With r²SCAN+rVV10, we obtain for Bi2InPSe3 in P3m1 a volume of 28.1 Å³/atom.

Calculations on cubic RbBH4 in F-43m with r2SCAN yield a calculated band gap of 6.49 eV.